{"compound": "intermetallic Au5Ag4Zn4", "space_group": "P-1", "system": "neutral Au-on-Ag antisite (Au_Ag), vs. pure elements, 26 atoms/cell", "method": "PET-OMat-S (machine-learned potential)", "E_f [eV]": -0.2}
{"compound": "intermetallic CoCu5Pd3", "space_group": "Imm2", "method": "MACE-MPA-0 (machine-learned potential)", "bulk modulus B [GPa]": 143}
{"compound": "MgLa2Cu4Si3 (magnesium lanthanum copper silicide)", "space_group": "P-4m2", "system": "In on the Mg site (In_Mg), substituted fraction x = 1/4", "method": "DFT (r2SCAN)", "lattice constant a [Å]": 4.191, "lattice parameter c [Å]": 10.18, "avg. dopant–NN distance (4 neighbors) [Å]": 2.547, "atomic volume change ΔΩ/Ω0 [%]": 0.455}
{"compound": "Sr6N2OF3", "space_group": "C2/m", "method": "DFT (LDA)", "calculated bandgap [eV]": 0.0}
{"compound": "intermetallic LaYMg2Cd4", "space_group": "P4/mmm", "method": "DFT (PBEsol)", "E_form [eV/atom]": -0.3}
{"compound": "intermetallic Ni7Zn3", "space_group": "C2/m", "method": "DFT (PBEsol)", "E_form [eV/atom]": -0.1}
{"compound": "Ba3FeN3 (barium iron nitride)", "space_group": "P63/m", "method": "SCAN+rVV10", "density of electronic states g(E) within roughly 0.4 eV on either side of the Fermi level [states/eV per atom]": 0.150, "largest on-site spin moment [μ_B]": 1.684}
{"compound": "AuSnSb (gold tin antimonide)", "space_group": "F-43m", "system": "neutral Cu in an interstitial position (Cu_i), vs. pure elements, 24 atoms/cell", "method": "DFT (PBEsol)", "E_f [eV]": 0.8}
{"compound": "ordered InCl0.6I0.4", "space_group": "C2/m", "system": "(010) surface plane, 4.8-Å-thick slab", "method": "PET-OMat-S (machine-learned potential)", "surface formation energy [J m-2]": 0.1}
{"compound": "Hf2TiSe2Te4", "space_group": "C2/m", "system": "free-standing 2D crystal, thickness of 2 layers", "method": "r²SCAN+D3(BJ)", "density of electronic states g(E) within roughly 0.2 eV on either side of the Fermi level [states/eV per atom]": 0.211}
{"compound": "ZnInF6 (zinc indium fluoride)", "space_group": "R-3", "method": "mTASK", "density of electronic states g(E) within roughly 0.2 eV on either side of the Fermi level [states/eV per atom]": 0.720}
{"compound": "TiV2C2 (titanium vanadium carbide)", "space_group": "R-3m", "system": "(11-20) surface plane, 10.3-Å-thick slab", "method": "hybrid DFT (HSE06)", "remark": "doubtful: it includes the strain energy of another functional's geometry", "surface formation energy [J m-2]": 3.6}
{"compound": "cubic Laves phase TmIr2", "system": "Zr on the Tm site (Zr_Tm), substituted fraction x = 1/8", "method": "DFT (r2SCAN)", "density of electronic states g(E) within roughly 0.4 eV on either side of the Fermi level [states/eV per atom]": 1.447, "DOS spin polarization near EF [%]": -51.73, "M_tot per cell [μ_B]": 12.15, "largest on-site spin moment [μ_B]": 1.673}
{"compound": "Bi4Ge3O12", "space_group": "I-43d", "system": "Cr substituting for Bi, 1 in 8", "method": "SCAN", "M_tot per cell [μ_B]": 3, "largest on-site spin moment [μ_B]": 2.813}
{"compound": "Cs2SrSn2Se4 (cesium strontium tin selenide)", "space_group": "C2/m", "system": "(010) surface plane, 8.5-Å-thick slab", "method": "PBEsol+D3", "remark": "doubtful: it includes the strain energy of another functional's geometry", "surface formation energy [J m-2]": 0.4}
{"compound": "BSe", "space_group": "Fmm2", "system": "free-standing 2D crystal, thickness of 3 layers", "method": "GW (G0W0 from r²SCAN)", "calculated smallest direct gap [eV]": 4.368}
{"compound": "Hf3TaAl2C2 (hafnium tantalum aluminum carbide)", "space_group": "P3m1", "system": "neutral Hf vacancy (V_Hf) (site 1 of 3), vs. pure elements, 32 atoms/cell", "method": "SCAN", "remark": "doubtful: it includes the strain energy of another functional's geometry", "E_f [eV]": 4.6}
{"compound": "CdSnSeTe", "space_group": "R3m", "system": "sheet, 2 layers", "method": "r²SCAN+D3(BJ)", "calculated bandgap [eV]": 0.0}
{"compound": "bcc Cr", "system": "(311) surface plane, 3.8-Å-thick slab", "method": "MS1", "remark": "doubtful", "density of electronic states g(E) within roughly 0.2 eV on either side of the Fermi level [states/eV per atom]": 0.751, "DOS spin polarization near EF [%]": 0.38, "largest on-site spin moment [μ_B]": 2.674}
{"compound": "AgTaO3", "space_group": "P4/mbm", "system": "(101) surface, 8.0 Å film", "method": "hybrid DFT (HSE06)", "surface formation energy [J m-2]": 0.8}
{"compound": "InGa4P5", "space_group": "R3m", "system": "(11-20) surface, 5.9 Å film", "method": "hybrid DFT (HSE06)", "calculated smallest direct gap [eV]": 1.294}
{"compound": "double perovskite La2NiPtO6", "method": "hybrid DFT (HSE06)", "magnetic moment per atom [μB per atom]": 0.2}
{"compound": "PdNi2Ge2Si", "space_group": "P4mm", "method": "DFT (LDA)", "density of electronic states g(E) within roughly 0.4 eV on either side of the Fermi level [states/eV per atom]": 0.445}
{"compound": "Rb2KNbO4", "space_group": "I-42m", "system": "Ba substituting for K, 1 in 4", "method": "DFT (r2SCAN)", "substitution energy [eV]": -0.2}
{"compound": "VNbW2O10 (vanadium niobium tungsten oxide)", "space_group": "P4mm", "system": "neutral vanadium-on-W antisite, 28-site supercell", "method": "PBEsol+DMFT", "largest screened d-shell local moment in the paramagnetic phase [μ_B]": 0.881, "maximum equal-time d-shell moment [μ_B]": 1.618}
{"compound": "Rb2Pt3S4", "space_group": "Fmmm", "system": "(110) surface, 11.0 Å film", "method": "DFT (PBEsol)", "work function φ [eV]": 4.2}
{"compound": "Sr4Mg3Ag", "space_group": "P4/mmm", "system": "(110) surface, 5.7 Å film", "method": "DFT (PBEsol)", "remark": "doubtful", "density of electronic states g(E) within roughly 0.2 eV on either side of the Fermi level [states/eV per atom]": 1.006}
{"compound": "MgCd2ZnO4 (magnesium cadmium zinc oxide)", "space_group": "P2/m", "system": "neutral Zn vacancy (V_Zn), vs. pure elements, 32 atoms/cell", "method": "hybrid DFT (HSE06)", "remark": "doubtful: it includes the strain energy of another functional's geometry", "E_f [eV]": 6.3}
{"compound": "intermetallic CoPdZn2", "space_group": "P4/mmm", "system": "(110) surface plane, 6.2-Å-thick slab", "method": "PBEsol+DMFT", "largest screened d-shell local moment in the paramagnetic phase [μ_B]": 0.945, "maximum equal-time d-shell moment [μ_B]": 1.494, "quasiparticle mass enhancement": 2.838}
{"compound": "Ti3SnO8 (titanium tin oxide)", "space_group": "Immm", "method": "hybrid DFT (HSE06)", "me* [m_0]": 0.85}
{"compound": "intermetallic AgAl5", "space_group": "P3m1", "system": "Ge on the Al site (Ge_Al) (site 6 of 10), substituted fraction x = 1/40", "method": "HISS", "density of electronic states g(E) within roughly 0.4 eV on either side of the Fermi level [states/eV per atom]": 0.312}
{"compound": "Zr3AlO (zirconium aluminum oxide)", "space_group": "Cmcm", "method": "DFT (r2SCAN)", "V/N [Å³ per atom]": 17}